crystal, symmetry, method, result
B₂Ba₂O₆Sr, C2/m, hybrid DFT (HSE06), calculated bandgap energy 5.33 eV
C₁₀H₆N₈, P2₁/c, r²SCAN+rVV10, electron effective mass at 10° from the a axis 2.5 m₀; electron effective mass at 10° from the normal to the ab plane 4.0 m₀; electron effective mass along [010] 5.9 m₀